## Ba4BrIP2 (P2/m, #10)
PET-MAD-S 1.6 (machine-learned potential) results
atomic volume: 39.0 A^3/atom

## NTa2Ti (P4/nmm, #129)
PET-OMAD-S (machine-learned potential) results
shear modulus (VRH average): 68.57 GPa
VRH Young's modulus: 184.5 GPa
elastic constant C11: 273.0 GPa
elastic constant C12: 145.4 GPa
elastic constant C13: 161.2 GPa
elastic constant C33: 311.4 GPa

## NaAgGa2Te4 (I-4), -2.25% biaxial strain in the (001) plane
PET-OMat-S (machine-learned potential) results
remark: without LO-TO splitting
highest phonon wavenumber at q = 0 (without LO–TO splitting): 195 cm⁻¹

## In2NZr2 (R-3m, #166)
HSE06 results
computed electronic band gap: 0.00 eV

## AlB2N3 (Cmc21, #36)
evGW0@PBEsol results
computed direct gap E_g,dir: 6.479 eV

## AsGaIn5NP4 (R3, #146)
MACE-MPA-0+D3(BJ) (machine-learned potential) results
v_t (polycrystal): 2.361 km s⁻¹
Debye temperature from elastic constants: 276.9 K

## AlBaSiSrZn2 (P3m1, #156)
vdW-DF2 results
remark: doubtful: the average over energy may be far from the value at the Fermi level itself, and can even change the other way
density of states within about 0.2 eV of the Fermi energy: 0.596 states/eV per atom

## Al4SiSnTe2 (I-4, #82), on the lattice of Al4SnSiSe2
r2SCAN results
remark: doubtful
static dielectric constant ε_0: 11.9

## HfS4Sn (P3m1, #156), +0.75% biaxial strain in the (0001) plane
HSE06+D3(BJ) results
computed direct gap E_g,dir: 2.694 eV

## half-Heusler HfIrSb (F-43m, #216)
AK13 results
electron effective mass m*: 0.19 m0

## B4N3P (Cm, #8)
HSE06 results
electron effective mass m*: 0.35 m0

## Be2Zn3S4Se (I-4m2), +3.6% shear strain between [100] and [001]
PET-OMat-S (machine-learned potential) results
energy difference ΔE with respect to the unstrained lattice: 3.873 meV per atom
stress in shear: 1.883 GPa

## NiRh2Al3 (P-3m1)
r2SCAN results
computed electronic band gap: 0.00 eV

## TiNbGe4 (F222)
r2SCAN results
atomic volume: 16.0 A^3/atom

## CdIr4Si2Sr4Tl (I4mm, #107)
PBEsol results
lowest optical-branch frequency at the BZ center (negative for an imaginary mode): 47.39 cm⁻¹

## SeTe2 (P1, #1), -0.5% biaxial strain in the (001) plane
r²SCAN+D3(BJ) results
remark: without LO-TO splitting
highest phonon wavenumber at q = 0 (without LO–TO splitting): 176 cm⁻¹

## STa6Te3 (Amm2, #38)
r²SCAN+D3(BJ) results
longest S bond length in the first coordination shell: 2.597 angstrom

## HNZr (F-43m, #216)
B1WC results
remark: without LO-TO splitting
highest phonon wavenumber at q = 0 (without LO–TO splitting): 1176 cm⁻¹

## cubic GeSe
r²SCAN+rVV10 results
highest Γ-point phonon frequency of the simulation cell: 108.3 cm⁻¹

## Hf3S3SeTe2 (P31m), +1.12% shear strain between [11-20] and [0001]
HSE06+D3(BJ) results
computed direct gap E_g,dir: 1.577 eV
energy difference ΔE with respect to the unstrained lattice: 0.154 meV per atom
stress in shear: 0.180 GPa

## Ir5RhSi4 (C2/m, #12), +3.6% biaxial strain in the (001) plane, other dimensions held
PBEsol results
remark: without LO-TO splitting
highest phonon wavenumber at q = 0 (without LO–TO splitting): 421 cm⁻¹

## Al3AsBP3 (Pmm2, #25), +1.5% biaxial strain in the (001) plane, other dimensions held
HSE06 results
computed direct gap E_g,dir: 1.572 eV

## AlGa3Sb4 (Amm2, #38)
HSE06 results
lowest optical-branch frequency at the BZ center (negative for an imaginary mode): 46.58 cm⁻¹

## AlBN2 (Pm, #6), +2% uniaxial strain along [100], other dimensions held
r²SCAN+rVV10 results
computed electronic band gap: 1.97 eV